First-principles data

r2SCAN predicts that orthorhombic La4FeSn8 (Pmm2, no. 25) has a bulk modulus of 56 GPa.

r2SCAN gives monoclinic ordered Ga0.75Al0.25N (Cm, no. 8) an electron mass (at 7° from the normal to the bc plane) of 0.22 m_e, an electron mass (along b) of 0.23 m_e and an electron mass (at 7° from c) of 0.24 m_e.